Computed values

PBEsol on rescaled r2SCAN geometries run on hexagonal ruthenium in P6₃/mmc, Cu-Cl pair (Cu on Ru's site and Cl off-centre on a vacant Ru site), separated by 3.68 Å, their lattice sites by 4.27 Å, 3 host atoms adjacent to both, 3 Ru around Cl, 96-site supercell (remark: the same calculation in r2SCAN missed its lab check on indium's pairs in Cu and Ag; may include binding to the vacancy beside Cl) finished: binding energy (positive for attraction) = -0.060 eV
r2SCAN run on Hf-doped GaAs (F-43m, 6.9×10²⁰ cm⁻³, 3.12% of Ga sites substituted), neutral dopants arranged periodically, fixed undoped r2SCAN cell, without spin-orbit interaction (remark: not checked against measurements; one dopant per cell can't show mixed charge states; dopant states pin the Fermi level, so the carrier count is an estimate) finished: no. of mobile electrons per dopant atom = 0.03
r2SCAN with HSE06 band edges run on cubic SrTiO3 in Pm-3m, interstitial Mn (remark: a lower state may be missing) finished: no-phonon line energy for hole trapping by the defect in charge state +2 = 2.30 eV, lattice reorganization energy λ (h⁺ capture, initial q = +2) = 0.46 eV, average phonon energy for hole capture in charge state +2 = 76 meV, Huang–Rhys factor (lower bound) for hole capture in the +2 charge state = 6.1, ΔEb (classical, nonradiative hole capture, q = +2) = 1.85 eV, emission FWHM at room temperature for hole capture in charge state +2 = 0.46 eV
HSE06 run on galena (PbS) in Fm-3m, interstitial As, with the pure elements as reservoirs (remark: a lower state may be missing; not checked against measurements) finished: defect formation energy E^f for a mid-gap Fermi level = 2.81 eV, q minimizing the formation energy E_f(q) at EF = Eg/2 above the VBM = 1 e, defect formation energy at the valence band maximum (q = +1) = 2.41 eV, defect formation energy at the valence band maximum (q = -1) = 3.31 eV
B2GP-PLYP-D3(BJ)//ωB97X-D3(BJ) run on gas-phase ion-pair formation e⁻ + NiH(iPr-amd) → NiH⁻ + iPr-amd⁺ (rearranged) + e⁻, iPr-amd: N,N'-diisopropylacetamidinato (remark: not checked against measurements; a ground state's spin is unsure) finished: thermochemical reaction threshold ΔE(0 K) = 8.56 eV
LDA on r2SCAN+rVV10 geometries run on a free-standing (001) film of 6 cation layers cut from polar orthorhombic (Pca21) Hf0.5Zr0.5O2, polar axis c, Hf and Zr in alternate planes, 1×2 cell, with 2 × (OH⁻ added on the positive face and H⁺ added on the negative face), doped with 2 Sc for Hf and 1 O vacancy per 53 Å² cell, dopants in the outermost cation layer at the polarization's negative face (remark: the same calculation in r2SCAN+rVV10 missed its lab check; includes a rearrangement of a face with the dopants in the middle) finished: Sc dopant segregation energy from the center of the film (negative favors segregation) = -0.571 eV per Sc
DD-PBE0 on HSE06 geometries run on silicon, In on a lattice site complexed with Pt on a lattice site, charge 0, spin 1/2, about Cs symmetry, nucleus: Si with 1 Pt at 2.32 Å and 3 Si at 2.34 to 2.39 Å, 4.02 Å from the atom with the most spin, mean of 2 alike finished: atomic spin population (Voronoi partitioning) = 0.064 electrons
r2SCAN+rVV10 run on clean β2(2×4)-reconstructed GaAs(001), reaction PH2C(CH3)3(g) → PHC(CH3)3* + H* (dissociative adsorption) at the two atoms of one dimer (bare As and bare As), topmost dimer, cell area 2.55 nm² (remark: not checked against measurements) finished: energy change on going from the separated reactants to the product = -0.32 eV